Computed values

- ScHf3N2 (P-3m1): r²SCAN+D3(BJ) density of states N(E) averaged over approximately E$_F$ ± 0.4 eV 0.649 states/eV per atom